First-principles data

rev-vdW-DF2 gives the band of the rock of CH3 bonded to N (the 3rd highest in wavenumber of 3 such; 4 modes per cell) at the reacting site after the step O-SiMe3* + ZrCp(NMe2)3 → O-Zr(C5H5)(NMe2)2* + SiMe3(NMe2) (earlier: SiMe3(NMe2) binds at O-H and loses NMe2 as HNMe2) on α-cristobalite SiO2(101) with 4.9 single silanols per nm² (1.6 nm² cell) (remark: such values missed their lab check in r2SCAN+rVV10; the product may have lower forms) an intensity-weighted band center in the harmonic approximation of 1054 1/cm.
finite-field PBEsol predicts that those unreacted Ge-H bonds that were held in place (8 per cell) around the step AsH3(g) + H* → AsH2* + H2(g) (at a surface Ge atom) on H-terminated Ge(111) (slab model with a cell area of 1.2 nm²) (remark: not checked against measurements; the product may have lower forms; each bond is taken as a local mode) has a total integrated IR intensity of their stretching bands after the step (out-of-plane polarization) of 144 km/mol.
HSE06 predicts that a pair made of a magnesium atom occupying a silicon lattice site and a beryllium atom occupying a silicon lattice site in 4H-CSi (P63mc) (lowest formation energy configuration for each q) (remark: the spin is unsure; not checked against measurements) has a change in defect formation energy at -1.5% volumetric strain under hydrostatic deformation, charge state -1, Fermi level at the VBM of 114 meV, a change in defect formation energy at +1.5% volumetric strain under hydrostatic deformation, charge state -1, Fermi level at the VBM of -129 meV, a change in defect formation energy at -2% biaxial strain in the (001) plane for charge state -1, with the Fermi level at the VBM of -100 meV, a change in defect formation energy at +2% biaxial strain in the (001) plane for charge state -1, with the Fermi level at the VBM of -324 meV, a formation enthalpy change of the defect in charge state -1 with uniaxial loading along [100] to -1% strain, preferred orientation, Fermi energy at the valence-band edge of -160 meV and a formation enthalpy change of the defect in charge state -1 with uniaxial loading along [100] to +1% strain, preferred orientation, Fermi energy at the valence-band edge of -136 meV.
PBEsol predicts that polar o-ZrO2 with 6.25% of the cations replaced by Ga and 1.56% of the O sites left vacant as compensation ((111)-oriented film at 0% biaxial strain, single Zr30Ga2O63 special quasirandom structure, lowest unconstrained polarization-switching path found for 32 formula units) (remark: not checked against measurements) has a ferroelectric switching barrier of 23.8 meV per formula unit.
HSE06 predicts that S on N's site with added H near the interface of SiO2 on the polar faces of GaN (interface 1 (SiO2 on Ga-polar GaN(0001)), 3.9 Å into the GaN) (remark: one site in one model; not checked against measurements) has a H binding energy (positive if bound) relative to interstitial H 4.8 Å into GaN, Fermi level at the GaN VBM of -0.06 eV, an energy gained by moving H from an interstitial site 4.8 Å into GaN to the bound site, EF at the gap centre of GaN of -0.06 eV and a binding energy (positive if bound) relative to interstitial H 4.8 Å into the GaN, Fermi level at the CBM of GaN of 0.34 eV.
r2SCAN predicts that missing O atom near the interface of amorphous La2O3 with amorphous SiO2 (1.2 Å into the amorphous SiO2 from interface 1, total charge 0, reaction: Si-Si + a free H atom → Si• + H-Si, or a bridge of H) (remark: one path at one site in one model; may include a change elsewhere in the stack; not checked against measurements) has a TS energy vs. the neutral site alone plus a free H atom of -0.11 eV and an EFS relative to neutral site + free H atom of -1.38 eV.
ωB97M-V/SMD//B3LYP-D4 gives Si–N bond cleavage by aqueous HF2⁻ in the silicon nitride cluster model SiF3-N(SiH3)2 (explicit solvation by 4 further H2O, 1 mol dm⁻³ etchant, by an associative mechanism) (remark: this method missed its lab check) a ΔE(IM3, adduct) relative to separated reactants of -146.8 kJ/mol, an electronic energy of TS4 (Si–N bond cleavage) relative to the separated reactants of -120.3 kJ/mol and an electronic energy of the product complex relative to the isolated reactants of -151.6 kJ/mol.
r2SCAN+rVV10 predicts that AlN(0001), with three F for every four top Al atoms, after adsorbing 2.0 HF per nm² (1.00 nm² cell) (remark: a rebuilt layer, which a real surface needn't reach; the polar slab has an unscreened field) has an Ev of the slab's upper half relative to E_vac of -8.44 eV and a vacuum-referenced CBM projected on the upper half of the slab of -3.38 eV.
HSE06 gives a pair made of a hydrogen interstitial defect and a nitrogen atom occupying an oxygen lattice site in theta-Al2O3 (C2/m) (charge +1, spin 1/2, on the O site with 3 Al at a mean 1.79 Å, about C1 symmetry, nucleus: O with 3 Al at 1.75 to 1.88 Å, 2.84 Å from the atom with the most spin) (remark: this charge is never the stable one) a ¹⁷O isotropic hyperfine coupling constant of -2.28 MHz, a ¹⁷O dipolar hyperfine coupling T (A∥ = a_iso + 2T) of -2.40 MHz, a CQ(¹⁷O) of 3.00 MHz, an EFG asymmetry parameter η of 0.14, a spin-up minus spin-down electron count in the atom's Voronoi cell of 0.012 electrons and a spin-up minus spin-down p occupation in the atom's PAW sphere of 0.010 electrons.
TASK gives Hf-site Zn near the a-HfO2/a-InGa3Zn2O8 interface (layer: amorphous HfO2, distance from interface 2: 1.3 Å, bonded atoms: 6 O) (remark: one site in one model; not converged with the cell's size; the same calculation in HSE06 missed its lab check) an effective Hubbard correlation energy U of the defect at charge -1 of 0.07 eV.
DD-PBE0 on HSE06 geometries gives a manganese atom occupying a titanium lattice site in tetragonal O3SrTi (I4/mcm) (charge 0, spin 3/2, about C1 symmetry, nucleus: Ti with 6 O at 1.87 to 2.04 Å, 3.87 Å from the atom with the most spin, mean of 3 alike) (remark: not checked against measurements; some of the distortion may be the host's own; its structure isn't quite that of the measured centre) a ⁴⁷Ti QCC of 11.0 MHz.
DD-PBE0 on HSE06 geometries predicts that a pair made of a lanthanum atom occupying a zirconium lattice site and an aluminum atom occupying a zirconium lattice site in baddeleyite (O2Zr) (charge -1, spin 1/2, about C1 symmetry, nucleus: La with 7 O at 2.24 to 2.52 Å, part of the defect, 2.5 Å from the atom with the most spin) (remark: this charge is never the stable one; the isotropic part lacks core polarization) has an A_iso(¹³⁹La) of 78.4 MHz and an anisotropic ¹³⁹La hyperfine coupling constant b (A∥ = a + 2b) of 19.6 MHz.